With DFT-PBEsol, we obtain for cobalt monoaluminide (CoAl) (Pm-3m) (under [100] uniaxial compressive stress) (remark: past the first instability in r2SCAN) a compressive true stress σ_true at 20% compressive strain of 101.6 GPa, a compressive true stress σ_true at 22% compressive strain of 115.3 GPa, a compressive true stress σ_true at 24% compressive strain of 132.6 GPa, a compressive true stress σ_true at 26% compressive strain of 152.9 GPa, a compressive true stress σ_true at 28% compressive strain of 175.4 GPa and a compressive true stress σ_true at 30% compressive strain of 201.0 GPa.